Simulation summary

r2SCAN predicts that a Zn atom (with a share of the trapped electrons; neighbours O at 1.90, 1.93, 1.97 and 2.24 Å; nearest metal Ga at 3.19 Å; 2.46 Å from the defect) at an O vacancy (charge 0; the missing O was bonded to 2 In and 2 Zn; nearest metals In at 1.8 Å, In at 2.2 Å, Zn at 2.5 Å and Zn at 2.6 Å) in low-density a-InGaZnO$_{4}$ model with ρ = 5.24 g·cm⁻³ (remark: a learned potential made the glass) has a defect-induced increase in the s-electron population of the atom's sphere of 0.05.